Computed values

Within r²SCAN+rVV10, C$_{12}$H$_{12}$CuN$_{10}$O$_{6}$ (P$\bar{1}$) is found to have a 2p orbital population per N atom (occupied states) of 2.9, a band center ε_2p − E$_{VBM}$ of occupied N states of -5.65 eV, a 1s orbital population per H atom (occupied states) of 0.7 and a band center ε_1s − E$_{VBM}$ of occupied H states of -5.88 eV.